Computed values

According to LAK, Ti4GeSi7 (C2) (remark: doubtful: the average over energy may be far from the value at the Fermi level itself, and can even change the other way) has a mean density of states in a window of roughly ±0.4 eV centred on EF of 0.325 states/eV per atom.
At the DFT (LDA) level, Cd3Ge2MgO6 (P4mm) (on the lattice of Cd3Sn2MgO6) (remark: doubtful) shows a mean density of states in a window of roughly ±0.4 eV centred on EF of 0.111 states/eV per atom.
At the DFT-PBE level, VNb2Ti3N6 (Amm2) (+3% biaxial strain parallel to (001)) shows a mean density of states in a window of roughly ±0.4 eV centred on EF of 0.496 states/eV per atom, an elastic strain energy of 32.13 meV atom⁻¹ and an average in-plane normal stress (+ tensile, − compressive) of 16.75 GPa.
According to DFT (LDA), Ni5CoIr2Si8 (Pm) has a mean density of states in a window of roughly ±0.4 eV centred on EF of 0.327 states/eV per atom.
According to PBE+D3(BJ), Re2S3Se (P-3m1) has a mean density of states in a window of roughly ±0.4 eV centred on EF of 0.707 states/eV per atom.
At the LAK level, Ta3CaSr2O9 (P4/mmm) (remark: doubtful) shows a mean density of states in a window of roughly ±0.4 eV centred on EF of 0.225 states/eV per atom.
At the rev-vdW-DF2 level, HfW2NbSe8 (Pmm2) shows a mean density of states in a window of roughly ±0.4 eV centred on EF of 0.543 states/eV per atom.
According to DFT-PBE, Ti3V3Al2C4 (P3m1) has a mean density of states in a window of roughly ±0.4 eV centred on EF of 0.392 states/eV per atom.
At the DFT (r2SCAN) level, Ni6Ir2GeSi7 (Pm) (-0.5% biaxial strain parallel to (001)) shows a mean density of states in a window of roughly ±0.4 eV centred on EF of 0.254 states/eV per atom, an elastic strain energy of 0.615 meV atom⁻¹ and an average in-plane normal stress (+ tensile, − compressive) of -1.605 GPa.
According to AM05, Nb3HfS8 (I-42m) (remark: doubtful) has a mean density of states in a window of roughly ±0.4 eV centred on EF of 0.741 states/eV per atom.
According to DFT (LDA), W2NbTaS4Se4 (P-6m2) has a mean density of states in a window of roughly ±0.4 eV centred on EF of 0.395 states/eV per atom.
According to DFT-PBE, TiHf2C3 (P2/m) has a mean density of states in a window of roughly ±0.4 eV centred on EF of 0.147 states/eV per atom.
At the DFT-PBEsol level, W4Mo2Ir3Ag3 (Pm) (-3% biaxial strain in the (001) plane) shows a mean density of states in a window of roughly ±0.4 eV centred on EF of 0.618 states/eV per atom, an elastic strain energy of 45.76 meV atom⁻¹ and an average in-plane normal stress (+ tensile, − compressive) of -15.76 GPa.
According to DFT (LDA), Au2Ni2Pd2InGe (P3m1) (at 6 GPa) (remark: doubtful) has a mean density of states in a window of roughly ±0.4 eV centred on EF of 0.750 states/eV per atom.
According to DFT-PBE, HfNbTi2O8 (Pmmm) (-2% biaxial strain in the (100) plane) (remark: doubtful) has a mean density of states in a window of roughly ±0.4 eV centred on EF of 0.351 states/eV per atom and a spin polarization near EF of 22.04 %.
At the PBE+D3(BJ) level, WReTiNbS8 (Pmm2) shows a mean density of states in a window of roughly ±0.4 eV centred on EF of 0.474 states/eV per atom.
At the DFT (LDA) level, Ti2ZrHfSi8 (Cm) (+2.4% biaxial strain parallel to (001)) shows a mean density of states in a window of roughly ±0.4 eV centred on EF of 0.309 states/eV per atom.
At the r2SCAN+D4 level, AlB2As3 (P-6m2) shows a mean density of states in a window of roughly ±0.4 eV centred on EF of 0.249 states/eV per atom.
At the r2SCAN+rVV10 level, VWSe4 (P21/c) (without spin polarization) shows a mean density of states in a window of roughly ±0.4 eV centred on EF of 0.691 states/eV per atom.
According to DFT-PBE, Co3NiSi8 (C2/m) (+1% biaxial strain in the (001) plane) has a mean density of states in a window of roughly ±0.4 eV centred on EF of 0.269 states/eV per atom, an elastic strain energy of 1.922 meV atom⁻¹ and an average in-plane normal stress (+ tensile, − compressive) of 2.377 GPa.
At the PBE+D3(BJ) level, WTaS2Se2 (P3m1) (remark: doubtful: the average over energy may be far from the value at the Fermi level itself, and can even change the other way) shows a mean density of states in a window of roughly ±0.4 eV centred on EF of 0.350 states/eV per atom.
According to DFT-PBEsol, NiCoSi4 (R-3m) (-1.6% biaxial strain parallel to (0001)) has a mean density of states in a window of roughly ±0.4 eV centred on EF of 0.190 states/eV per atom, an elastic strain energy of 8.041 meV atom⁻¹ and an average in-plane normal stress (+ tensile, − compressive) of -6.225 GPa.
At the AM05 level, MnFeNi2 (Pmmm) (+2% biaxial strain in the (001) plane) shows a mean density of states in a window of roughly ±0.4 eV centred on EF of 0.974 states/eV per atom and a maximum spin magnetic moment on a single atom of 2.930 μB.
According to rev-vdW-DF2, TiSSe (P-6m2) (P-6m2 atomic arrangement with 50% mixed pairs) (remark: doubtful) has a mean density of states in a window of roughly ±0.4 eV centred on EF of 0.383 states/eV per atom.
At the DFT (LDA) level, CuIn2O4 (Fd-3m) (remark: doubtful: a missing or small moment may come from starting with too little spin, or none) shows a mean density of states in a window of roughly ±0.4 eV centred on EF of 0.628 states/eV per atom.
According to PBE+D3(BJ), Pt3Zr2S2Se8 (P-3m1) has a mean density of states in a window of roughly ±0.4 eV centred on EF of 0.193 states/eV per atom.
According to PBE+D3(BJ)-ATM, NiAs-type vanadium phosphide has a mean density of states in a window of roughly ±0.4 eV centred on EF of 0.608 states/eV per atom.
According to DFT (r2SCAN), NbHf5N6 (P-3m1) (+1% biaxial strain parallel to (0001)) has a mean density of states in a window of roughly ±0.4 eV centred on EF of 0.308 states/eV per atom, an elastic strain energy of 3.409 meV atom⁻¹ and an average in-plane normal stress (+ tensile, − compressive) of 4.904 GPa.
At the DFT (r2SCAN) level, GeMoO5 (Pmn21) (under uniaxial strain of +3% in the [010] direction) shows a mean density of states in a window of roughly ±0.4 eV centred on EF of 0.160 states/eV per atom.
According to DFT-PBE, SbBN2 (P-62m) has a mean density of states in a window of roughly ±0.4 eV centred on EF of 0.363 states/eV per atom.
According to DFT (LDA), CuMgO2 (P4mm) (remark: doubtful: it relaxed to a cell whose proportions differ from the given one's by over 8%) has a mean density of states in a window of roughly ±0.4 eV centred on EF of 0.362 states/eV per atom.
According to SCAN, PtMnSb (P4/nmm) (remark: doubtful) has a mean density of states in a window of roughly ±0.4 eV centred on EF of 0.520 states/eV per atom.